DFT results

r²SCAN, for the best-conducting or the mean polarisation run on SmPdAl (Pnma) (remark: above a zero of ε1 at 3.13 eV that is too damped to count) finished: Epl of the lowest plasmon mode (best-conducting or average polarization) = 13.92 eV
r²SCAN, for the best-conducting or the mean polarisation run on Zr₄Fe₂N (Fd-3m) (remark: above a zero of ε1 at 0.54 eV that is too damped to count) finished: Epl of the lowest plasmon mode (best-conducting or average polarization) = 17.22 eV
r²SCAN, for the best-conducting or the mean polarisation run on Ti₄MoN₄ (I4/m) (remark: above a zero of ε1 at 4.19 eV that is too damped to count) finished: Epl of the lowest plasmon mode (best-conducting or average polarization) = 13.42 eV
r²SCAN, for the best-conducting or the mean polarisation run on Sc3ZrN4 (Cmmm), wavelength: 633, thickness: 10 finished: Epl of the lowest plasmon mode (best-conducting or average polarization) = 1.81 eV, interband onset energy (interband ε₂ = 1, best-conducting or average polarisation) = 0.68 eV